Calculated properties

r2SCAN+rVV10 run on (0001)-oriented trigonal K2Ti3Sb2Te2 surface (space group P-3m1) finished: work function = 2.82 eV
HSE06 hybrid DFT run on AgZn2InS4 (space group I-42m) finished: calculated least direct gap = 2.18 eV